According to HSE06, substitutional zinc on the aluminum site in rhombohedral Hf2Cr3Al (R-3m) (1 out of 4) has a N(E) within ~0.4 eV of E_F of 0.733 states/eV per atom.